Calculated properties

With r2SCAN+rVV10, we obtain for the reaction O-SiCl3* + H2O + pyridine → O-SiCl2(OH)* + pyridine·HCl (co-reactant's ligand exchange; following O-H* + SiCl4 → O-SiCl3* + HCl; the grafted Si is bonded to one O of the surface) on α-cristobalite SiO2(101) surface with 4.9 single silanol groups/nm² (1.63 nm² cell) (remark: this method missed its lab check on barriers; a higher saddle may lie on the way; the saddle covers only a later part of the step; the saddle covers only part of the step) a reverse barrier (from the adsorbed products) of 0.66 eV.

With HSE06 hybrid DFT, we obtain for the Ca_Hf–Zr_Hf pair in baddeleyite-type HfO2 (charge -1, spin 1/2, about C1 symmetry, nucleus: Hf with 7 O at 1.97 to 2.27 Å, 2.12 Å from the atom with the most spin) (remark: this charge is never the stable one; the isotropic part lacks core polarization) a principal ¹⁷⁷Hf hyperfine value (smallest in size) of -19.6 MHz, a principal ¹⁷⁷Hf hyperfine value (middle in size) of -23.6 MHz and a principal ¹⁷⁷Hf hyperfine value (largest in size) of -25.7 MHz.